{"formula": "low quartz (silicon(IV) oxide)", "case": "vacancy–hydrogen defect pair (V_{Si}–H_{i}), charge -2, spin 1/2, about C1 symmetry, nucleus: Si with 4 O at 1.60 to 1.68 Å, 3.86 Å from the atom with the most spin", "xc": "DD-PBE0 on HSE06 geometries", "remark": "the isotropic part lacks core polarization", "Fermi-contact hyperfine coupling a for silicon-29 [MHz]": -1.94, "axial spin-dipolar term b of the ²⁹Si A-tensor (A∥ = a_iso + 2b) [MHz]": -0.52}
{"formula": "beta-trisilicon tetranitride", "case": "oxygen–vacancy defect pair (ON–VSi), defect charge -3, Cs point symmetry", "xc": "PBEsol at r2SCAN's lattice", "remark": "further local modes may be missing", "average O–Si bond length over 2 bonds to the defect O [Å]": 1.631}
{"formula": "Li + Si system (two neutral atoms in free space)", "case": "pair energy minus the sum of the isolated-atom energies, lowest state found", "xc": "scalar-relativistic r2SCAN", "remark": "not checked against measurements", "interatomic potential at 0.6 Å [eV]": 90.74, "interatomic potential at 0.7 Å [eV]": 54.92, "interatomic potential at 0.8 Å [eV]": 34.85, "interatomic potential at 0.9 Å [eV]": 23.21, "interatomic potential at 1 Å [eV]": 16.13, "interatomic potential at 1.1 Å [eV]": 11.55}
{"formula": "(Al_Hf, V_O) defect pair at the 180° domain wall parallel to (010) in the polar orthorhombic Pca2₁ phase of HfO2", "case": "tetragonal distortion in antiphase across a Pbca-like boundary, polar layers not offset, net charge +1, pair at nonpolar parent coordinates (0, 0, 0) and (0.25, -0.25, 0.25), O site of coordination number 3, 53 Å² of boundary per pair, boundary motion with O traversing the cation plane", "xc": "PBEsol on r2SCAN+rVV10 geometries", "remark": "not checked against measurements; uncorrected for its images' field, which can attract the wall", "activation energy for the domain wall to step through the defect (easier direction) [eV]": 0.933, "Ea for the wall step through the defect, harder direction [eV]": 1.035, "overall activation energy for the domain wall to cross the defect, easier direction [eV]": 1.081, "overall activation energy for the domain wall to cross the defect, harder direction [eV]": 1.082}
{"formula": "electron-attachment-induced cleavage of vapor-phase SiCl2(NH3) into neutral SiCl(NH3) and the atomic chlorine anion", "xc": "CCSD(T)//ωB97X-D3(BJ)", "remark": "not checked against measurements", "0 K thermochemical threshold energy [eV]": 0.90}
{"formula": "bixbyite In2O3", "sg": "Ia-3", "case": "Fe migration by the interstitial mechanism, path: the lowest for long-range travel, charge +3", "xc": "HSE06", "remark": "the supercell may bias an open shell's anisotropy; not checked against measurements", "lowest principal component of the activation elastic dipole tensor, transition state minus the orientation average of the ground state (positive if the crystal expands) [eV]": -3.3, "middle eigenvalue of ΔP = P_saddle − ⟨P_ground state⟩, with ⟨ ⟩ the average over orientations (positive for lattice expansion) [eV]": 9.2, "largest principal value of the saddle-point elastic dipole tensor relative to the orientationally averaged ground-state dipole tensor (positive for lattice expansion) [eV]": 12.9}
{"formula": "Mo(PhEt) adsorbed on Mo(110)", "case": "PhEt: ethylbenzene", "xc": "rev-vdW-DF2", "total net Bader charge summed over the adsorbate atoms [e]": -1.12, "adsorption-induced work function shift Δφ for a surface area of 1.12 nm² per adsorbate [eV]": -0.98, "highest unscaled harmonic adsorbate frequency ω_max [cm-1]": 3066}
{"formula": "porous low-k organosilicate glass (SiCOH) with two methyl groups per three Si atoms (simulated as Si27C18O45H54)", "case": "one He atom, guest in the most stable position of one cell, its centre 2.72 Å from the nearest atom of the empty glass, nearest guest–host pair He–H at 2.75 Å", "xc": "PBE0-D3(BJ) on r2SCAN+rVV10 geometries", "remark": "not checked against measurements; the glass is a bond-switching model", "energy of solution from the gas phase (negative if energetically favourable) [eV]": -0.04}
{"formula": "bare Ru(0001)", "case": "reaction Hf(OtBu)4 → Hf(OtBu)3* + OtBu* (Hf(OtBu)4 = tetrakis(tert-butoxo)hafnium) at a full inhibitor layer of trimethoxy(propyl)silane (bound by Si(nPr)(OMe)3 → SiC6H15O3* + ½ H2; 1.9 per nm²), less one molecule per cell,, 1.57 nm² cell, gas at 10 Pa", "xc": "transition-state theory on rev-vdW-DF2//r2SCAN+rVV10", "remark": "not checked against measurements; the product can fall back, so it assumes a further step that takes 1 s; with estimated vibrations", "base-10 logarithm of the per-site net rate in s⁻¹ at 150 °C, assuming no competing reactions": -22.8, "base-10 logarithm of the per-site net rate in s⁻¹ at 250 °C, assuming no competing reactions": -21.8, "base-10 logarithm of the per-site net rate in s⁻¹ at 350 °C, assuming no competing reactions": -21.1}
{"formula": "Ti_Mo–V_S complex in free-standing monolayer 2H-MoS2", "xc": "HSE06", "remark": "such sites, shapes and spins missed their lab check", "total spin magnetization for charge state -1 [μ_B]": 1, "nearest-neighbor Ti–S distance in charge state -1 [Å]": 2.35, "Bader (QTAIM) charge of the Ti atom, q = -1 [e]": 1.67, "total spin magnetization for charge state -2 [μ_B]": 0.0, "nearest-neighbor Ti–S distance in charge state -2 [Å]": 2.37, "Bader (QTAIM) charge of the Ti atom, q = -2 [e]": 1.65}
{"formula": "low-density amorphous InGaZnO4 (5.24 g/cm³)", "case": "O atom (bonded to 1 In, 1 Ga and 1 Zn; 3.24 Å from the defect) at an O vacancy (charge 0; the missing O was bonded to 1 In, 1 Ga and 1 Zn; nearest metals Ga at 1.4 Å, Zn at 1.8 Å, In at 2.2 Å, Zn at 3.0 Å and In at 3.5 Å)", "xc": "HSE06 on r2SCAN geometries", "remark": "such values missed their lab check; a learned potential made the glass", "electric quadrupole coupling constant C_Q of the O-17 nucleus [MHz]": 5.33}
{"formula": "an isolated pair of neutral Li and Sr atoms", "case": "lowest electronic state found, spin-unrestricted", "xc": "scalar-relativistic r2SCAN", "spin-squared expectation value ⟨S²⟩ at 0.8 Å": 3.76, "spin-squared expectation value ⟨S²⟩ at 0.9 Å": 3.75, "spin-squared expectation value ⟨S²⟩ at 1 Å": 3.75, "spin-squared expectation value ⟨S²⟩ at 1.1 Å": 3.75, "spin-squared expectation value ⟨S²⟩ at 1.2 Å": 3.75, "spin-squared expectation value ⟨S²⟩ at 1.3 Å": 3.75}